| Crystal | Symmetry | Method | Lattice parameter a [Å] | Unit cell dimension b [Å] | Length of lattice vector c [Å] | Mass density [g/cc] | Mean nearest-neighbour distance [Å] | Minimum first-shell distance around Li [Å] |
|---|---|---|---|---|---|---|---|---|
| LiCoN | Pmn21 | r²SCAN | 2.775 | 4.768 | 4.231 | 4.738 | 1.873 | 1.981 |